Calculations on thermal ALD of Rh on Rh(111) using Rh(Me-amd)(CO)2 and NH3 (doses: 10 Pa for 2 s then 100 Pa for 10 s, with 5 s purges, Me-amd: N,N'-dimethylacetamidinate) with a mean-field microkinetic model on RPBE//rev-vdW-DF2 (worse than guessing on published processes) (remark: this model missed its lab check; the model has no sink for the precursor's carbon, so any that stays limits growth; near this end, may be a numerical spike; near this end, growth that counts as self-limited may still rise with the dose) yield a lowest temperature of the ALD window (scanned from 50 to 400 °C) of 150 °C. Calculations on thermal atomic layer deposition of Ru on Ru(0001) using RuCl4, O2 and H2, pulsed in that order (doses: 10 Pa for 2 s then 100 Pa for 10 s then 100 Pa for 10 s, with 5 s purges) with a mean-field microkinetic model on RPBE//rev-vdW-DF2 (worse than guessing on published processes) (remark: this model missed its lab check) yield a lowest temperature of the ALD window (scanned from 50 to 400 °C) of 200 °C and a highest temperature of the ALD window (scanned from 50 to 400 °C) of 350 °C. Calculations on thermal ALD Ir on Ir(211) (precursor: IrCp(CO)2, reactant: H2) (doses: 10 Pa for 2 s then 100 Pa for 10 s, with 5 s purges) with a mean-field microkinetic model on RPBE//rev-vdW-DF2 (worse than guessing on published processes) (remark: this model missed its lab check; every site acts as a step edge in the model; the precursor already loosens a ligand as it lands; the model has no sink for the precursor's carbon, so any that stays limits growth; the window has gaps) yield a lowest temperature of the ALD window (scanned from 50 to 400 °C) of 100 °C.